Calculated properties

Q: What does r²SCAN give for ZrNbGe in P4/nmm?
A: The electrons per atom (filled shells, Zr 4d) is 3.1, the band centre from the Fermi level (filled shells, Zr 4d) is -1.85 eV, the electrons per atom (filled shells, Nb 4d) is 4.3, the band centre from the Fermi level (filled shells, Nb 4d) is -2.14 eV, the electrons per atom (filled shells, Ge 4s) is 1.3 and the band centre from the Fermi level (filled shells, Ge 4s) is -9.11 eV.

Task: estimate the r²SCAN result for Hf4Zn3Al in #25.
Answer: electrons per atom (filled shells, Hf 5d) 3.3, band centre from the Fermi level (filled shells, Hf 5d) -1.65 eV, electrons per atom (filled shells, Zn 3d) 9.9, band centre from the Fermi level (filled shells, Zn 3d) -7.30 eV, electrons per atom (filled shells, Al 3p) 2.7 and band centre from the Fermi level (filled shells, Al 3p) -2.68 eV

Task: estimate the r2SCAN+U result for hureaulite (Mn5(HPO4)2(PO4)2·4H2O).
Answer: electrons per atom (filled shells, Mn 3d) 5.2, band centre from the valence band top (filled shells, Mn 3d) -2.19 eV, electrons per atom (filled shells, H 1s) 0.4, band centre from the valence band top (filled shells, H 1s) -8.71 eV, electrons per atom (filled shells, P 3p) 1.1 and band centre from the valence band top (filled shells, P 3p) -6.32 eV

Q: What does r²SCAN give for Li3CaCrN3 in #148?
A: The electrons per atom (filled shells, Cr 3d) is 4.5, the band centre from the valence band top (filled shells, Cr 3d) is -3.68 eV, the electrons per atom (filled shells, N 2p) is 4.5 and the band centre from the valence band top (filled shells, N 2p) is -3.49 eV.

Q: What does r2SCAN+rVV10 give for Na3La2PaSe6 in #12?
A: The electrons per atom (filled shells, La 5d) is 1.8, the electrons per atom (filled shells, La 4f) is 0.2, the band centre from the Fermi level (filled shells, La 4f) is -3.28 eV, the electrons per atom (filled shells, Pa 6d) is 2.3, the electrons per atom (filled shells, Pa 5f) is 1.9 and the band centre from the Fermi level (filled shells, Pa 5f) is -1.16 eV.

Q: What does r²SCAN give for FeCo2InC in #123?
A: The electrons per atom (filled shells, In 5p) is 2.5, the band centre from the Fermi level (filled shells, In 5p) is -3.84 eV, the electrons per atom (filled shells, C 2p) is 3.5 and the band centre from the Fermi level (filled shells, C 2p) is -5.37 eV.

Q: What does r²SCAN give for Y3Cu4Ge4 in #71?
A: The electrons per atom (filled shells, Y 4d) is 2.2, the band centre from the Fermi level (filled shells, Y 4d) is -2.72 eV, the electrons per atom (filled shells, Cu 3d) is 9.7, the band centre from the Fermi level (filled shells, Cu 3d) is -3.30 eV, the electrons per atom (filled shells, Ge 4s) is 1.4 and the band centre from the Fermi level (filled shells, Ge 4s) is -8.99 eV.

Task: estimate the r²SCAN result for Ti3Rh2In3 in P-62m.
Answer: electrons per atom (filled shells, Ti 3d) 2.8, band centre from the Fermi level (filled shells, Ti 3d) -2.09 eV, electrons per atom (filled shells, Rh 4d) 8.3, band centre from the Fermi level (filled shells, Rh 4d) -3.25 eV, electrons per atom (filled shells, In 5s) 1.1 and band centre from the Fermi level (filled shells, In 5s) -6.33 eV

Task: estimate the r2SCAN+rVV10 result for RbSbS6 in #14.
Answer: electrons per atom (filled shells, Rb 4p) 6.0, band centre from the valence band top (filled shells, Rb 4p) -10.62 eV, electrons per atom (filled shells, Sb 5s) 1.8, band centre from the valence band top (filled shells, Sb 5s) -8.12 eV, electrons per atom (filled shells, Sb 5p) 2.4 and electrons per atom (filled shells, S 3p) 4.3

Task: estimate the r²SCAN result for ordered ZnGa1.5Al0.5 in #65.
Answer: electrons per atom (filled shells, Al 3p) 2.5 and band centre from the Fermi level (filled shells, Al 3p) -3.82 eV

Task: estimate the r²SCAN result for LaAg2GaGe in P4/nmm.
Answer: electrons per atom (filled shells, Ga 4s) 1.3, band centre from the Fermi level (filled shells, Ga 4s) -6.32 eV, electrons per atom (filled shells, Ga 4p) 2.3, band centre from the Fermi level (filled shells, Ga 4p) -2.74 eV, electrons per atom (filled shells, Ge 4s) 1.5 and band centre from the Fermi level (filled shells, Ge 4s) -8.62 eV

Q: What does r2SCAN+rVV10 give for C5H11NNiO7S in P21?
A: The electrons per atom (filled shells, N 2p) is 3.8, the band centre from the valence band top (filled shells, N 2p) is -5.70 eV, the electrons per atom (filled shells, H 1s) is 0.5, the band centre from the valence band top (filled shells, H 1s) is -7.08 eV, the electrons per atom (filled shells, Ni 3d) is 8.3 and the band centre from the valence band top (filled shells, Ni 3d) is -1.30 eV.

Q: What does r2SCAN+rVV10 give for CeSeCl in #14?
A: The electrons per atom (filled shells, Ce 5d) is 1.7, the electrons per atom (filled shells, Ce 4f) is 1.2, the band centre from the valence band top (filled shells, Ce 4f) is -0.27 eV, the electrons per atom (filled shells, Se 4p) is 4.6, the band centre from the valence band top (filled shells, Se 4p) is -2.47 eV and the electrons per atom (filled shells, Cl 3p) is 5.4.

Task: estimate the r²SCAN result for Cu4ZnGe in #63.
Answer: electrons per atom (filled shells, Cu 3d) 9.8, band centre from the Fermi level (filled shells, Cu 3d) -3.38 eV, electrons per atom (filled shells, Zn 3d) 10, band centre from the Fermi level (filled shells, Zn 3d) -7.35 eV, electrons per atom (filled shells, Ge 4s) 1.6 and band centre from the Fermi level (filled shells, Ge 4s) -8.97 eV

Task: estimate the r²SCAN result for Ni6Au2NS in R-3m.
Answer: electrons per atom (filled shells, Ni 3d) 8.8, band centre from the Fermi level (filled shells, Ni 3d) -1.59 eV, electrons per atom (filled shells, Au 5d) 9.8, band centre from the Fermi level (filled shells, Au 5d) -4.12 eV, electrons per atom (filled shells, N 2p) 4.3 and band centre from the Fermi level (filled shells, N 2p) -6.75 eV

Task: estimate the r²SCAN result for LuUCu4Si4 in #123.
Answer: electrons per atom (filled shells, Lu 5d) 2.4, band centre from the Fermi level (filled shells, Lu 5d) -3.39 eV, electrons per atom (filled shells, Lu 4f) 14, band centre from the Fermi level (filled shells, Lu 4f) -5.20 eV, electrons per atom (filled shells, U 6d) 3.0 and band centre from the Fermi level (filled shells, U 6d) -3.42 eV